Computed values

PBEsol predicts that rock-salt ZrC (Fm-3m) has a unit-cell parameter a of 4.671 Å, a crystal density of 6.728 g/cm^3, a mean nearest-neighbour distance of 2.336 Å and an avg. distance from Zr to its 6 NNs of 2.336 Å. Experiment gives it a = 4.698 Å (face-centred cubic) and a density of 6.7 g/cm³ (theoretical density).